formula; system; functional; Cu-centred 3d character of the orbital holding the additional electron in the structurally relaxed anion [%]; O-centred 2p character of the orbital holding the additional electron in the structurally relaxed anion [%]; √⟨r²⟩ of the excess-electron orbital at the anion's equilibrium structure [Å]
gaseous Cu(hfac)2; name: bis(hexafluoroacetylacetonato)copper; ωB97M-V//ωB97X-D3(BJ); 77; 16; 1.4